Calculated properties

Task: estimate the HSE06 (relaxed in HSE06) result for F on O's site in amorphous In-Ga-Zn oxide (In:Ga:Zn = 1:3:6) (at an O site originally bonded to Ga at 1.82 Å, Ga at 1.83 Å, Zn at 1.98 Å) (remark: a learned potential made the glass; not checked against measurements; one site in one model).
Answer: O vacancy filling energy relative to ½F₂ (q = 0 empty, q = +1 filled, E_F at the CBM, negative if exothermic) -3.54 eV and O vacancy filling energy relative to ½F₂ (q = +2 empty, q = +1 filled, E_F at the CBM, negative if exothermic) -4.96 eV

Task: estimate the HISS result for the Cl_O defect in melt-quenched amorphous InGaZnO₄ (quench rate: 270 K/ps) (O site, original bond lengths Ga–O 1.83 Å, Zn–O 2.02 Å, In–O 2.14 and 2.21 Å) (remark: a learned potential made the glass; not checked against measurements; one site in one model).
Answer: O vacancy filling energy relative to ½Cl₂ (q = 0 empty, q = +1 filled, E_F at the CBM, negative if exothermic) -0.84 eV and O vacancy filling energy relative to ½Cl₂ (q = +2 empty, q = +1 filled, E_F at the CBM, negative if exothermic) -1.97 eV

Q: What does HSE06 (relaxed in HSE06) give for substitutional N on the O site in amorphous In-Ga-O (In:Ga = 1:1) (at an O position whose bonds measured 1.98 and 2.04 Å to Ga and 2.16 and 2.54 Å to In before the defect was created) (remark: a learned potential made the glass; not checked against measurements, and a related check on crystals missed; one site in one model)?
A: The O vacancy filling energy relative to ½N₂ (q = 0 empty, q = -1 filled, E_F at the CBM, negative if exothermic) is -0.51 eV and the O vacancy filling energy relative to ½N₂ (q = +2 empty, q = -1 filled, E_F at the CBM, negative if exothermic) is -0.81 eV.

Task: estimate the HSE06 (relaxed in HSE06) result for Cl occupying the oxygen site in amorphous 10:1:1 In-Ga-Zn oxide (mean value over the sites) (remark: a learned potential made the glass; not checked against measurements; the sites that gave a value needn't be typical).
Answer: O vacancy filling energy relative to ½Cl₂ (q = 0 empty, q = +1 filled, E_F at the CBM, negative if exothermic) -1.73 eV and O vacancy filling energy relative to ½Cl₂ (q = +2 empty, q = +1 filled, E_F at the CBM, negative if exothermic) -1.42 eV